formula; space group; system; experiment; method; remark; result
Fe₂CoNi; #47; -; -; MACE-MPA-0 (machine-learned potential); -; formation energy per atom 0.00 eV/atom
scandium orthotantalate; #15; Ti-on-Sc substitution, 1 in every 4 substituted; -; r²SCAN; -; energy of substitution 2.36 eV
In6P3As2Sb; P1; neutral P-on-As antisite (site 2 of 2), 24-atom cell, from the pure elements; -; revTPSS; doubtful: it includes the strain energy of another functional's geometry; E_form 0.05 eV
cubic caesium iodide; -; -; band gap 6.37 eV; B3PW91; -; calculated energy gap 5.02 eV
Fe₅PtNi₄; #123; -; -; GGA-PBE; -; "DOS near EF (about ±0.4 eV) 0.779 states/eV per atom; spin polarization near the Fermi level -42.81 %; largest single-site spin moment (m_max) 2.639 Bohr magnetons"
Ta₅AuS; #216; -; -; GGA-PBE; -; lattice parameter a 12.61 Å
Pt₃SSe₅; #8; ultrathin sheet, 2 monolayers; -; optB86b-vdW; doubtful; ionization potential (IP) 5.23 eV
Al₅PAs₃Sb; #8; (010) face, 6.1 Å thick film; -; GGA-PBEsol; doubtful: the gap is so narrow that the bands may be crossed or inverted; calculated energy gap 0.10 eV
CuSn₄; #68; -; -; PET-OMat-S (machine-learned potential); -; volume 25.0 Å^3/atom
rubidium hexafluorostannate(IV); #164; (101̄0) face, 10.7 Å thick film; -; RPBE; -; ionization potential (IP) 7.28 eV
NbSTe; -; ultrathin sheet; -; r²SCAN; doubtful; work function 5.07 eV
Y₃Sc₂InN₆; #10; neutral Y vacancy (site 1 of 2), 24-atom supercell; -; r²SCAN; -; largest single-site spin moment (m_max) 0.369 Bohr magnetons
PdIn; #221; (110) face, 13.8 Å thick film; -; GGA-PBEsol; -; "mean NN distance 2.766 Å; distance between the top and bottom atomic planes of the slab 11.74 Å; smallest interatomic separation 2.703 Å"
In₂PSb; #156; (112̄0) face, 13.3 Å thick film; -; GGA-PBE; -; electron affinity 4.18 eV
Al₂GaB₃N₃P₃; #157; (101̄0) face, 14.3 Å thick film; -; GGA-PBE; -; "mean NN distance 1.742 Å; distance between the top and bottom atomic planes of the slab 13.24 Å; smallest interatomic separation 1.411 Å"
Cu₄Al; #166; (0001) face, 10.4 Å thick film; -; PET-OMat-S (machine-learned potential); -; surface energy per unit area 1.44 J m⁻²